Computed values

| Crystal | Symmetry | Case | Functional | Remark | Highest zone-center phonon frequency [cm-1] |
|---|---|---|---|---|---|
| MgLaCuP$_{2}$ | P3m1 | (11-20)-plane biaxial strain: -2.4%, cell clamped out of plane | r2SCAN meta-GGA | without LO-TO splitting | 404 |
| SrMg$_{3}$Ag$_{2}$ | P6/mmm | - | PET-OMat-S (machine-learned potential) | without LO-TO splitting | 306 |
| TiSe | P6$_{3}$/mmc | - | PET-OMAD-S (machine-learned potential) | without LO-TO splitting | 284 |
| TiNiSi | P4/nmm | - | MACE-MPA-0 (machine-learned potential) | without LO-TO splitting | 375 |
| TiRh$_{2}$ | Cmmm | (001)-plane biaxial strain: +1%, cell clamped out of plane | r2SCAN meta-GGA | without LO-TO splitting | 265 |
| Fe$_{3}$Co$_{4}$Ge | P4/mmm | - | r2SCAN meta-GGA | without LO-TO splitting | 303 |
| TaNb$_{2}$W$_{2}$Mo | Cmmm | - | HSE06 hybrid DFT | without LO-TO splitting | 233 |
| TiRuCu$_{2}$ | P4/mmm | - | DFT (PBEsol) | without LO-TO splitting | 265 |
| AgZn$_{4}$Al$_{2}$ | C2/m | - | PET-OMAD-S (machine-learned potential) | without LO-TO splitting | 406 |
| Cd$_{2}$GeSiP$_{4}$ | I-4 | - | PET-MAD-S 1.6 (machine-learned potential) | without LO-TO splitting | 450 |
| Ru$_{2}$GeO | R3m | - | DFT (PBEsol) | without LO-TO splitting | 577 |
| BaBi$_{2}$O$_{6}$ | P-31m | - | r2SCAN meta-GGA | without LO-TO splitting | 572 |